| compound | space group | case | functional | remark | result |
|---|---|---|---|---|---|
| C₈H₁₁NO₇ | P1̄ | (101̄)-oriented surface, H₂O-terminated, with H₂C₂O beneath | r2SCAN+rVV10 | - | outward relaxation of surface H atoms relative to the slab center -0.02 Å; outward relaxation of surface O atoms relative to the slab center -0.04 Å |
| LaSeF (lanthanum fluoride selenide) | P6₃/mmc | vacant F site (VF) | DD-RSH-CAM | - | (+/0) charge transition level above the VBM 2.94 eV; donor ionization energy (+/0) 0.12 eV |
| wurtzite AlN | P63mc | Be on Al's site next to a vacancy of Al | DFT-HSE06 | Be_Al–v_Al(-4) may not be converged; Be_Al–v_Al can rearrange into a lower defect; v_Al can rearrange into a lower defect | pairing energy (E_F at the CBM, energy released on pairing) -1.44 eV |
| C15 Rh₂Lu | Fd3̄m | (100)-oriented surface, terminated by a half-occupied layer of Rh, with Lu beneath | DFT-r2SCAN | - | outward relaxation of surface Rh atoms relative to the slab center -0.17 Å |
| C9H7AgN2 | P21 | H vacancy, site 2a at 0.45 0.34 0.78, in equilibrium with the phases into which the crystal would decompose | r2SCAN+rVV10 with HSE06 band edges | - | defect formation energy at mid-gap 2.29 eV |
| PbCs₄O₄ | P2₁/c | (100)-oriented surface, CsO-terminated, with Cs beneath, from the bulk band edges | r2SCAN+rVV10 | - | ionization potential (IP) 3.6 eV |
| BaPr2MnS5 | I4/mcm | (101) surface, ending in S over BaMn, from the bulk band edges | DFT-HSE06 | 4f levels left out | E_vac − E_CBM 2.8 eV |
| garnet YAG | - | N hopping between interstitial positions, q=+3 | RPA+ on HSE06's orbitals | In earlier runs, with structures that HSE06 relaxed itself, its barrier was 1.31 eV, so r2SCAN's may not suit this or the later methods; this method missed its lab check | migration barrier in all three dimensions 0.99 eV |
| ZnTiF6 | R-3 | F vacancy | r2SCAN with HSE06 band edges | - | no. of unpaired electrons for defect charge +1 0.00; no. of unpaired electrons for defect charge 0 1; no. of unpaired electrons for defect charge -1 0.00 |
| Nb₂ZrZnO₈ | P2 | Nb-site Ti (TiNb), 1c (0.5, 0.52, 0) | r2SCAN with HSE06 band edges | - | no. of unpaired electrons for defect charge +3 0.00; no. of unpaired electrons for defect charge +1 0.00; no. of unpaired electrons for defect charge 0 1; no. of unpaired electrons for defect charge -1 0.00 |
| Cu2BeSiTe4 | I-42m | N on Te's site | DFT-HSE06 | - | acceptor ionization energy (0/-) 0.04 eV; (0/-) charge transition level below the CBM 0.78 eV |
| W₅Nb | Cmmm | (010)-oriented surface, terminated by 2 W, with 2 W beneath and, on the other side, NbW-terminated, with 2 W beneath | DFT-r2SCAN | - | mean surface energy γ 4.11 J/m^2; mean direction-averaged surface stress (tensile positive) 3.2 N/m |
| bixbyite indium oxide | - | In-vacancy-assisted migration of In-site Ti, q=-2 | DFT-r2SCAN | The lowest form's or the saddle's largest moves, in the smaller cell and then in HSE06, add up to over 0.8 Å, so HSE06's value is less sure; this method missed its lab check | migration barrier in all three dimensions 2.62 eV |
| CuYTe₂ | P3m1 | native Cu interstitial (Cuᵢ) | DD-RSH-CAM | - | (+/0) charge transition level above the VBM 1.17 eV; donor ionization energy (+/0) 0.03 eV |
| In₃SeS₃ | I4̄3m | (100)-oriented surface, S-terminated, with In₃SeS₂ beneath | DFT-r2SCAN | - | half the trace of the surface stress tensor (tensile positive) 0.2 N/m |
| stannite ZnCu₂SiTe₄ | I4̄2m | vacant Cu site (VCu), growth conditions giving the lowest defect formation energy | r2SCAN+rVV10 with HSE06 band edges | - | formation energy E_f of the defect with charge 0 for a Fermi level at the top of the valence band 0.41 eV; formation energy E_f of the defect with charge -1 for a Fermi level at the top of the valence band 0.45 eV |
| InSbS | Cm | (010) surface, ending in InSbS over InSbS | r2SCAN+rVV10 | - | specific surface energy 0.8 J/m^2 |
| cubic Ti₃Zn₂O₈ | - | Ti-site Al (AlTi), growth conditions giving the lowest defect formation energy | r2SCAN with HSE06 band edges | further charges may be stable | formation energy E_f of the defect with charge +1 for a Fermi level at the top of the valence band 1.26 eV; formation energy E_f of the defect with charge 0 for a Fermi level at the top of the valence band 1.91 eV; formation energy E_f of the defect with charge -1 for a Fermi level at the top of the valence band 3.01 eV |
| SnAu₃P₇ | P2₁/m | (001)-oriented surface, terminated by 3 Au, with 3 P beneath, from the bulk band edges | DFT-HSE06 | - | ionization potential (IP) 4.7 eV |
| ZnAl2Se4 | I-4 | Li on Zn's site | r2SCAN with HSE06 band edges | further charges may be stable | acceptor ionization energy (0/-) 0.76 eV; (0/-) charge transition level below the CBM 2.54 eV |
| Cd₄OS₃ | Pmn2₁ | vacant Cd site (VCd), at (0.23, 0.68, 0.0) on the 4b Wyckoff position | r2SCAN with HSE06 band edges | - | (4+/3+) charge transition level above the VBM 0.26 eV; (4+/3+) charge transition level below the CBM 1.51 eV; (3+/2+) charge transition level above the VBM 0.50 eV; (3+/2+) charge transition level below the CBM 1.27 eV; (2+/0) charge transition level above the VBM 0.99 eV; (2+/0) charge transition level below the CBM 0.78 eV |
| MoC₀.₇₃₃P₀.₂₆₇ | P6̄m2 | random substitutional alloy | DFT-r2SCAN | - | enthalpy of mixing 142.3 meV atom⁻¹; alloy interaction parameter 1.456 eV per shared site; density 8.20 g/cc; excess volume relative to Vegard's law 0.9 % |
| hexagonal boron nitride | - | Ni hopping between interstitial positions, q=0 | DFT-HSE06 | In this method r2SCAN's two structures are level within 0.03 eV, so they probably aren't its own minimum and saddle, and its own barrier may be higher; this method missed its lab check | energy barrier for diffusion within the (0 0 1) plane 0.00 eV |
| CeB2O4Cl | P-1 | (011) surface, ending in O over BO, from the bulk band edges | DFT-HSE06 | - | E_vac − E_CBM 2.4 eV |